Computed values

Co$_{2}$GaSnGe in P3m1 was studied in r²SCAN, where its shear modulus equals 56.9 GPa and its modulus of elasticity in tension equals 150 GPa.
Ti$_{2}$Pd$_{9}$Sb in P4/mmm was studied in r²SCAN, where its shear modulus equals 73 GPa and its modulus of elasticity in tension equals 193 GPa.
Within r²SCAN+rVV10, WSi$_{2}$N$_{4}$ in R3m is found to have a shear modulus of 89 GPa and a modulus of elasticity in tension of 219 GPa.
Within r²SCAN, Fe$_{3}$Al$_{3}$Si$_{2}$ in Pnna is found to have a shear modulus of 95 GPa and a modulus of elasticity in tension of 234 GPa.
V$_{4}$Ni$_{2}$Pt$_{3}$ in Immm was studied in r²SCAN, where its shear modulus equals 112 GPa and its modulus of elasticity in tension equals 287 GPa.
Within r²SCAN, Mo6Ni3GaN2 in P21 is found to have a shear modulus of 142 GPa and a modulus of elasticity in tension of 365 GPa.
Within r²SCAN+rVV10, LiSr2CuAs2 in P-6m2 is found to have a shear modulus of 43 GPa and a modulus of elasticity in tension of 102 GPa.
Within r²SCAN+rVV10, Tl$_{3}$In(SO$_{4}$)$_{4}$F$_{4}$ in P-1 is found to have a shear modulus of 20 GPa and a modulus of elasticity in tension of 51 GPa.
MgB$_{2}$O$_{4}$ in P2$_{1}$ was studied in r²SCAN, where its shear modulus equals 127 GPa and its modulus of elasticity in tension equals 307 GPa.
RbCuHfSeS$_{2}$ in Cmcm was studied in r²SCAN, where its shear modulus equals 18 GPa and its modulus of elasticity in tension equals 47 GPa.
Within r²SCAN, Hf$_{6}$Ge$_{4}$Si$_{4}$SbTe in Pmm2 is found to have a shear modulus of 78 GPa and a modulus of elasticity in tension of 193 GPa.
Ag3CdGa2Te6 in Pm was studied in r²SCAN, where its shear modulus equals 12 GPa and its modulus of elasticity in tension equals 33 GPa.
Li$_{4}$CuGa$_{2}$AsS$_{8}$ in P-42m was studied in r²SCAN+rVV10, where its shear modulus equals 23 GPa and its modulus of elasticity in tension equals 60 GPa.
Mg2Ti3Pt23 in Pmmm was studied in r²SCAN, where its shear modulus equals 94 GPa and its modulus of elasticity in tension equals 250 GPa.
Within r²SCAN+rVV10, dolomite-type SrSn(BO3)2 in R-3 is found to have a shear modulus of 53 GPa and a modulus of elasticity in tension of 140 GPa.
Ba$_{8}$Pd$_{8}$O$_{23}$ in P-1 was studied in r²SCAN, where its shear modulus equals 36 GPa and its modulus of elasticity in tension equals 92 GPa.